Computed values

When the Pt₅Ga₃–BAs(001) interface is calculated with r2SCAN, the interface energy E_int is 0.55 J m⁻².
We ran r2SCAN on WB2 on InGaAs2(001) and found that its interface energy E_int is 1.87 J m⁻².
When the ScIn₃–Ge(100) interface is calculated with r2SCAN, the interface energy E_int is 0.59 J m⁻².
We ran r2SCAN on the Zr₂Ga–4H-SiC(0001) interface and found that its interface energy E_int is 0.97 J m⁻².
We ran r2SCAN on the ZrB₂–ZnTe(001) interface and found that its interface energy E_int is 1.58 J m⁻².
When the CoGa₃–GaSb(100) interface is calculated with r2SCAN, the interface energy E_int is 0.80 J m⁻².
When the MoSi₂–Si(110) interface, with Ti segregation is calculated with r2SCAN, the interface energy E_int is 1.19 J m⁻².
We ran r2SCAN on the AuGa–InGaP₂(110) interface and found that its interface energy E_int is 0.52 J m⁻².
When the Na–AlN(0001̄) interface is calculated with r2SCAN, the interface energy E_int is 1.74 J m⁻².
We ran r2SCAN on the PdGa₅–Si(111) interface and found that its interface energy E_int is 0.41 J m⁻².
When the YTe–β-Ga₂O₃(001) interface is calculated with r2SCAN, the interface energy E_int is -3.94 J m⁻².
When the TaNi₃–CdTe(110) interface is calculated with r2SCAN, the interface energy E_int is 1.42 J m⁻².
We ran r2SCAN on the IrSn–GaP(100) interface and found that its interface energy E_int is 0.74 J m⁻².
When the NiGe–BAs(001) interface is calculated with r2SCAN, the interface energy E_int is 1.04 J m⁻².
We ran r2SCAN on the Zr–BP(001) interface and found that its interface energy E_int is -0.71 J m⁻².
When YPt3 on GaN(0001) is calculated with r2SCAN, the interface energy E_int is 1.13 J m⁻².